{"formula": "Ag2TlAsS4", "sg": "#23", "xc": "DFT-HSE06", "remark": "doubtful", "calculated minimum direct band gap [eV]": 2.522}
{"formula": "barite-type BaCrO4", "case": "(100) face, 13.5 Å film", "xc": "DFT-HSE06", "calculated minimum direct band gap [eV]": 4.122, "experiment": "bulk BaCrO4 (Pnma): band gap 2.6 eV"}
{"formula": "ordered Sn0.4Ge0.2Si0.4", "sg": "#12", "case": "(110) face, 8.2 Å film, hydrogen-capped", "xc": "DFT-r2SCAN", "calculated minimum direct band gap [eV]": 1.751}
{"formula": "Ga3NAsSb", "sg": "#8", "case": "(010) face, 7.6 Å film", "xc": "r²SCAN+SOC", "calculated minimum direct band gap [eV]": 1.341}
{"formula": "Rb2Te5", "sg": "#12", "case": "(001) face, 5.1 Å film", "xc": "DFT (LDA)", "calculated minimum direct band gap [eV]": 0.622}
{"formula": "CuZnGaSe3", "sg": "#8", "xc": "DFT-HSE06", "calculated minimum direct band gap [eV]": 1.157}
{"formula": "Li2H6PtO6", "sg": "#147", "case": "two-dimensional crystal, 1 layer", "xc": "HSE06+D3", "calculated minimum direct band gap [eV]": 5.022}
{"formula": "ScInTe3", "sg": "#36", "case": "two-dimensional crystal, 1 layer", "xc": "HSE03", "calculated minimum direct band gap [eV]": 1.269}
{"formula": "ordered Al0.5Ga0.5N", "sg": "#156", "case": "(11-20) face, 7.9 Å film", "xc": "DFT-PBEsol", "calculated minimum direct band gap [eV]": 2.127}
{"formula": "KAuBr3", "case": "thin film exposing the (100) face, about 11 Å thick (on the ordered crystal's own axes), with I for the outermost Br", "xc": "HISS", "calculated minimum direct band gap [eV]": 1.167}
{"formula": "ordered HfS1.5Se0.5", "sg": "#6", "case": "two-dimensional crystal, 1 layer", "xc": "DFT (LDA)", "calculated minimum direct band gap [eV]": 0.917}
{"formula": "Ba2CaTeO6", "case": "(110) film, about 12 Å thick, with Se for the outermost O", "xc": "DFT-HSE06", "calculated minimum direct band gap [eV]": 1.969}
{"formula": "CdZn2STe2", "sg": "I-4m2", "case": "(100) surface, 8.4 Å film", "xc": "DFT-HSE06", "calculated minimum direct band gap [eV]": 2.035}
{"formula": "CdZn2S2Se", "sg": "#160", "xc": "DFT-HSE06", "calculated minimum direct band gap [eV]": 1.748}
{"formula": "Tl2Cu2SnSe4", "sg": "#42", "case": "(110) face, 4.0 Å film", "xc": "DFT (LDA)", "calculated minimum direct band gap [eV]": 1.011}
{"formula": "MgYAlGe2", "sg": "#156", "case": "(11-20) face, 8.5 Å film", "xc": "DFT-HSE06", "calculated minimum direct band gap [eV]": 0.735}